Simulation summary

| compound | symmetry | method | atomic volume [A^3/atom] |
|---|---|---|---|
| potassium lithium tin arsenide (KLiSnAs$_{2}$) | #119 | HSEsol | 24.9 |